Calculated properties

Q: What does r2SCAN with HSE06 band edges give for YRh on ZnO(0001) (remark: this method failed its lab check)?
A: The n-type barrier height is -0.63 eV and the p-type barrier height is 3.13 eV.

Q: What does a dielectric-dependent hybrid + SOC give for β-AlGaO3/β-AlIn0.25Ga0.75O3 on β-Ga2O3(001) (remark: this method failed a lab check: barrier for holes)?
A: The valence band lineup (β-AlGaO3 measured from β-AlIn0.25Ga0.75O3) is 0.039 eV.

Task: estimate the r2SCAN+rVV10 result for CdZnTe2(100) (P-4m2) [zincblende (110)] on yttrium scandate (100) (Pnma).
Answer: separation work 0.54 J/m², d_min (film–substrate) 2.22 Å and interfacial dipole shift 0.70 eV

Q: What does r2SCAN with HSE06 band edges give for Sc3In on top of germanium(001) (remark: this method failed its lab check)?
A: The n-type barrier height is 0.30 eV and the p-type barrier height is 0.36 eV.

Q: What does r2SCAN+rVV10 give for tungsten carbide (10-10) (P-6m2) on Rb2PtC2(10-10) (P-3m1)?
A: The d_min (film–substrate) is 3.02 Å and the interfacial dipole shift is 3.53 eV.

Q: What does r2SCAN with HSE06 band edges give for TaNi2Ga on top of beryllium telluride (110) (remark: this method failed its lab check)?
A: The n-type barrier height is 1.75 eV and the p-type barrier height is 0.66 eV.

Task: estimate the r2SCAN+rVV10 result for nickel germanide (101) (Pnma) on SrZn2P2(0001) (P-3m1) (remark: this method failed a lab check: work of separation).
Answer: separation work 1.61 J/m²

Q: What does DFT (r2SCAN) give for niobium on top of α-Ga2O3(11-20)?
A: The interface energy E_int is -2.99 J/m².

Q: What does r2SCAN+rVV10 give for tellurium dioxide (110) (P41212) on nickel disilicide (111) (Fm-3m) (remark: this method missed its lab check)?
A: The static dielectric constant κ of the film's parent bulk crystal perpendicular to the interface is 21.1 and the bulk high-frequency dielectric constant of the film material along the film normal is 5.02.

Q: What does r2SCAN+rVV10 give for the interface between chromium(110) and hafnium silicate (101) (remark: this method failed a lab check: a work of adhesion's change between two substrates)?
A: The ideal work of separation (W_sep) is 1.52 J/m², the work of adhesion (lesser of the work of separation and twice the metal surface energy) is 1.52 J/m² and the wetting angle is 121 degrees.

Task: estimate the r2SCAN+rVV10 result for lutetium monosulfide (100) (Fm-3m) on titanium ditelluride (0001) (P-3m1).
Answer: separation work 1.17 J/m², d_min (film–substrate) 3.00 Å and contact potential across the interface -2.65 eV

Task: estimate the r2SCAN with HSE06 band edges result for silver on top of cadmium selenide (0001) (remark: this method failed a lab check: a barrier's change between two contacts on one III–V crystal; this method failed a lab check: a barrier's change between two nitrides or other such compounds on Si or Ge).
Answer: n-type barrier height 0.33 eV and p-type barrier height 1.08 eV
In the lab, Ag on CdSe shows a Schottky barrier for electrons of 0.43 eV (300 K, n-type).